Computed values

[GGA-PBEsol] cluster of 6 Mg atoms on adsorbate-free Ge(100) in the p(2×2) buckled-dimer reconstruction, lowest-energy structure found, unreacted with the surface (remark: the same calculation in r2SCAN+rVV10 missed its lab check; an atom lies within the surface; may include a change of the surface itself; a larger cell may hold a lower, longer shape; rests on an intact structure that is metastable against reacting with the surface; the flat form isn't level): detachment energy of one atom to an isolated adatom = -0.09 eV
[r2SCAN+rVV10] a 6-atom Ta cluster on bare ZrN(100), lowest form found, unreacted with the surface (remark: this method missed its lab check; a larger cell may hold a lower, longer shape; the program warned about an electronic state): detachment energy of one atom to an isolated adatom = 2.56 eV
[GGA-PBEsol] 4-atom Ag cluster on the β-Si3N4(10-10) surface terminated by 4.5 NH2 and 4.5 NH per nm², lowest-energy structure found, unreacted with the surface (remark: the same calculation in r2SCAN+rVV10 missed its lab check; may include a change of the surface itself): detachment energy of one atom to an isolated adatom = 1.95 eV